- periclase (MgO), Al-vacancy pair (Al_{Mg}–V_{O}), charge +1, atom: Mg with 5 O at 2.08 to 2.12 Å, 2.1 Å from the defect: HSE06 ΔSCF on r2SCAN geometries (remark: such values missed their lab check, which had only other elements; the frozen core may make Mg's shifts 10 to 20% too large) core-level Mg 2p binding-energy shift (relative to the perfect crystal) 0.10 eV